First-principles data

Q: What does learned potential, on a structure that it relaxed and DFT didn't give for the (110) facet of Heusler AlMnPd2?
A: The ML-potential ΔE_ads(OH) on the ML-relaxed, not DFT-relaxed, structure is -0.77 eV, the ML-potential ΔE_ads(CO) on the ML-relaxed, not DFT-relaxed, structure is -0.67 eV and the ΔE_ads(OH) − ΔE_ads(CO) predicted by a machine-learning force field (MLFF) on a structure relaxed by the MLFF rather than DFT is -0.10 eV.

Q: What does learned potential, on a structure that it relaxed and DFT didn't give for the (100) surface of BaSnSb2 in I4/mcm?
A: The ML-potential ΔE_ads(OH) on the ML-relaxed, not DFT-relaxed, structure is -0.59 eV.

Q: What does learned potential, on a structure that it relaxed and DFT didn't give for the (111) facet of Ti-Co-Pt compound TiCoPt2 in P4/mmm?
A: The ML-potential ΔE_ads(OH) on the ML-relaxed, not DFT-relaxed, structure is -0.78 eV, the ML-potential ΔE_ads(CO) on the ML-relaxed, not DFT-relaxed, structure is -1.54 eV and the ΔE_ads(OH) − ΔE_ads(CO) predicted by a machine-learning force field (MLFF) on a structure relaxed by the MLFF rather than DFT is 0.77 eV.

Task: estimate the learned potential, on a structure that it relaxed and DFT didn't result for the (01-12) surface of Zn2Ni3SbO8 in R-3m (slab: large).
Answer: ML-potential ΔE_ads(OH) on the ML-relaxed, not DFT-relaxed, structure 1.44 eV, ML-potential ΔE_ads(OOH) on the ML-relaxed, not DFT-relaxed, structure 4.25 eV and ΔE_ads(OH) − ΔE_ads(OOH) predicted by a machine-learning force field (MLFF) on a structure relaxed by the MLFF rather than DFT -2.81 eV